[r2SCAN] Hf3TaS7Se [No. 156], point defect Cl(S) (site 4 of 7), 1 in 28 (remark: doubtful: it includes the strain energy of another functional's geometry): substitutional energy = -0.80 eV